According to DFT-r2SCAN, ordered HgSe0.75S0.25 (No. 215) (remark: doubtful: it includes the strain energy of another functional's geometry) has an excess enthalpy over a mechanical mixture of F-43m HgS and F-43m HgSe of 3.467 meV atom⁻¹.
At the RPBE+D3 level, Hg2SeS (P-4m2) shows an excess enthalpy over a mechanical mixture of F-43m HgS and F-43m HgSe of 4.431 meV atom⁻¹.